Simulation summary

Task: estimate the DFT (PBEsol) result for a neutral P-on-As antisite defect (P_As) (next to 2 Al and 2 In) in monoclinic AlAs2In5P4 in Pm (24-atom cell, from the pure elements).
Answer: defect formation enthalpy ΔHf -0.09 eV